Simulation summary

Task: estimate the r2SCAN+rVV10 result for BiGaO3 (Pcca).
Answer: density 7.90 g/cm³, energy above competing phases 16 meV/atom and cohesive energy 4.53 eV/atom

Q: What does r2SCAN+rVV10 give for a (001)-oriented surface of ordered Sn0.75Ge0.25Se (Pmc2_1, #26) (against: TiO2) (remark: from the mean of two unlike faces)?
A: The semilocal ionisation energy is 4.69 eV and the semilocal electron affinity is 3.79 eV.

Task: estimate the the study of doping limits (r2SCAN+rVV10, against HSE06's band edges) result for Mo2 Te6 W1 (Cmcm, #63).
Answer: p-type doping limit above the valence-band top -0.95 eV and n-type doping limit below the conduction-band bottom -0.65 eV

Q: What does r2SCAN give for Cu2 Ga1 S3 (Cc, #9)?
A: The shear modulus is 31 GPa and the Young's modulus is 83 GPa.

Q: What does r2SCAN+rVV10 give for a (001)-oriented surface of Cl2 Se8 Zn9 (P-4m2, #115)?
A: The semilocal ionisation energy is 6.60 eV and the semilocal electron affinity is 4.57 eV.

Task: estimate the r2SCAN result for Bi2 Co12 Fe10 Na1 (Pmma, #51) (remark: the magnetic order is undecided).
Answer: largest atomic moment 3.09 μB, magnetisation 1.71 T, size of the spin polarisation at Fermi level 1 % and lead of parallel spins over the best other order 0.0 meV per magnetic atom

Task: estimate the PBEsol result for a (103)-oriented surface of Be1 Ga2 N4 Si1 (I-4, #82) (remark: may be polar).
Answer: surface energy 2.8 J/m2

Task: estimate the r2SCAN result for N3 Sc4 Sn2 (P-3m1, #164).
Answer: density 5.43 g/cm³, cohesive energy 5.60 eV/atom and states at Fermi level 0.27 per eV per atom

Q: What does RPBE give for a (010)-oriented surface of Cu1 Ge4 La1 Ni1 Y5 (P2/c, #13) (remark: on (010), next to Cu, Ge, La and Y)?
A: The energy of N2's fragments side by side in RPBE is -1.69 eV.

Task: estimate the HSE06 result for Al1 Ca1 Mg1 N4 P1 (P3_1, #144).
Answer: bulk modulus in HSE06 161 GPa, shear modulus in HSE06 106 GPa and Young's modulus in HSE06 261 GPa

Q: What does r2SCAN give for AcFe9Si4 (P63/mmc)?
A: The surface energy of the lowest termination of the easiest face is 0.86 J/m² and the work function of the lowest termination of the easiest face is 3.11 eV.

Task: estimate the PET-MAD, on structures that it relaxed and DFT didn't result for a (010)-oriented surface of ordered NiGeSe1.5S0.5 (Fmm2, #42) (remark: on (010), next to Ni).
Answer: barrier to splitting gaseous H2 by a learned potential, which relaxed the structures 0.57 eV, transition-state energy for splitting H2 by a learned potential, which relaxed the structures 0.57 eV and energy of H2's fragments side by side by a learned potential, which relaxed the structures 0.48 eV

Task: estimate the PBEsol result for BaCu2O4 (Pnma).
Answer: bulk modulus 58 GPa

Task: estimate the r2SCAN result for Si1 Ta2 W1 (P4_2/nbc, #133).
Answer: density 14.79 g/cm³, energy above competing phases 96 meV/atom, cohesive energy 7.52 eV/atom and states at Fermi level 0.32 per eV per atom

Task: estimate the r2SCAN result for a (0001)-oriented surface of Rb2 S9 Sc6 (P-31m, #162).
Answer: work function 2.2 eV

Task: estimate the HSE06 result for F6 Ni1 Zn1 (R-3, #148).
Answer: calculated least direct gap 3.72 eV

Q: What does r2SCAN+rVV10 give for a (001)-oriented surface of Sc11 Se6 Te12 (C2/m, #12)?
A: The surface energy is 0.1 J/m2.

Q: What does r2SCAN give for a (010)-oriented surface of Os1 P4 Si2 (Cc, #9)?
A: The surface energy is 1.7 J/m2.

Task: estimate the r2SCAN result for a (001)-oriented surface of Ba1 Be1 F2 H2 (Pnma, #62).
Answer: surface energy 0.4 J/m2

Q: What does r2SCAN give for monoclinic gadolinium oxyorthosilicate?
A: The bulk modulus is 138 GPa.

Q: What does r2SCAN give for TlHoO2 (R-3m) (remark: 4f moments left out)?
A: The magnetic moment is 0.0 μB/atom.

Task: estimate the r2SCAN+D4 result for F31 Ge16 Rh1 (P1, #1).
Answer: formation energy -2.1 eV/atom

Task: estimate the r2SCAN result for Cu2NiAlS4 (I-4).
Answer: shear modulus 34 GPa and Young's modulus 91 GPa

Q: What does r2SCAN give for Al4 In1 Rh6 Sn1 (Pmmm, #47)?
A: The bulk modulus is 197 GPa.